Y4TaN5 (space group I4)
functional: r2SCAN+rVV10
ρ: 7.42 g/cc
formation energy with respect to competing phases: 61 meV per atom
energy of cohesion: 6.82 eV/atom
total DOS at the Fermi energy: 0.22 per eV per atom

Ag8In (space group I4/mmm)
functional: DFT-r2SCAN
ρ: 10.15 g/cc
formation energy with respect to competing phases: 7 meV per atom
energy of cohesion: 2.84 eV/atom
total DOS at the Fermi energy: 0.26 per eV per atom

MgCd2Zn2S5 (space group I-4m2)
functional: DFT-r2SCAN
ρ: 4.00 g/cc
formation energy with respect to competing phases: 25 meV per atom
energy of cohesion: 3.18 eV/atom

Zn2FeAl3O8 (space group R-3m)
functional: DFT-r2SCAN
ρ: 4.82 g/cc
formation energy with respect to competing phases: 20 meV per atom
energy of cohesion: 5.50 eV/atom